PET-OMat-S (machine-learned potential) predicts that HfTa$_2$MoW$_2$C$_6$ (Pm) (remark: doubtful: the cell and its end members may not have kept one structure) has a HfTa$_2$Mo$_3$C$_6$–HfTa$_2$W$_3$C$_6$ mixing energy (Pm endmembers as reference) of -0.099 meV/atom.